Computed values

tetragonal Ca2Au3As4 (space group P4mm) by r2SCAN -> calculated density 8.370 g/cm^3, avg. NN distance r_NN 2.742 angstrom, unit-cell edge length a 4.217 angstrom, c-axis lattice parameter 10.83 angstrom, mean first-shell distance at the Au site 2.671 angstrom